{"compound": "(101)-oriented alpha-cristobalite SiO2 with 4.9 Q3 Si-OH surface sites per nm²", "system": "band of the bend of OH bonded to Hf (mixed with the torsion of OH bonded to Si; one mode per cell) at the reacting site before the step O-HfCl2(OH)* + H2O → O-HfCl(OH)2* + HCl (earlier: HfCl4 binds at O-H and loses Cl as HCl, then H2O replaces the grafted group's Cl with OH, releasing HCl), slab model with a cell area of 1.6 nm²", "method": "r²SCAN+rVV10", "remark": "such values missed their lab check in r2SCAN+rVV10", "harmonic frequency ω [1/cm]": 635, "harmonic wavenumber after deuteration (H → D) [1/cm]": 473}